Calculated properties

We ran HSE06 on r2SCAN geometries on an In atom (with a share of the trapped electrons; neighbours O at 2.10, 2.13, 2.17 and 2.18 Å; nearest metal In at 2.91 Å; 2.94 Å from the defect) at interstitial H (charge -1; as a hydroxyl; nearest metals Zn at 2.5 Å, Zn at 2.6 Å, Zn at 2.7 Å, Zn at 2.8 Å and Zn at 2.9 Å) in amorphous In-Zn oxide (In:Zn = 1:2) (remark: such values missed their lab check, which had only other elements; a learned potential made the glass; it may ionize in a larger cell; metals trap two of the electrons, and in HSE06 such forms are almost never as stable as charge +1; includes a lasting rearrangement of the glass; the sign means little, as η is near 1) and found that its C_Q(¹¹⁵In) is 111 MHz and its ηQ is 0.82.
We ran HSE06 on r2SCAN geometries on an In atom (bonded to 4 O; 3.79 Å from the defect) at an O vacancy (charge 0; the missing O was bonded to 3 In and 1 Zn; nearest metals In at 1.6 Å, In at 2.1 Å, In at 2.4 Å, Zn at 2.7 Å and In at 3.7 Å) in amorphous In-Zn oxide (In:Zn = 2:1) (remark: such values missed their lab check, which had only other elements; a learned potential made the glass; it may ionize in a larger cell; the sign means little, as η is near 1) and found that its C_Q(¹¹⁵In) is -267 MHz.
When an In atom (bonded to 6 O; 3.39 Å from the defect) at an O vacancy (charge 0; the missing O was bonded to 1 In and 2 Ga; nearest metals In at 1.5 Å, Ga at 1.6 Å, Ga at 2.4 Å, Zn at 2.7 Å and In at 3.4 Å) in amorphous phase of In-Ga-Zn-O with 3:1:1 cation stoichiometry is calculated with HSE06 on r2SCAN geometries (remark: such values missed their lab check, which had only other elements; a learned potential made the glass), the C_Q(¹¹⁵In) is 169 MHz.
We ran HSE06 on r2SCAN geometries on an In atom (bonded to 5 O; to 6 O without the defect; 2.28 Å from the defect) at an O vacancy (charge +2; the missing O was bonded to 2 In and 1 Ga; nearest metals Ga at 2.1 Å, In at 2.3 Å, In at 2.4 Å, In at 3.4 Å and In at 3.6 Å) in amorphous InGaO_x (In/Ga = 2/1) (remark: such values missed their lab check, which had only other elements; a learned potential made the glass) and found that its C_Q(¹¹⁵In) is 117 MHz.